Computed values

| compound | space group | theory | bulk modulus [GPa] |
|---|---|---|---|
| Li3OCl | Pm-3m | r²SCAN | 57 |